Calculated properties

Calculations on FeMg6Ge2 (#189) with optPBE-vdW yield a magnetic moment per atom of 0.2 μ_B/atom.